Calculated properties

| crystal | symmetry | theory | remark | energy of mixing from CsHg2GaSe4 and CsCd2GaSe4 in the I222 structure [meV/atom] |
|---|---|---|---|---|
| CsCdHgGaSe4 | C2 | PBEsol | doubtful: the cell and its end members may not have kept one structure | 7.740 |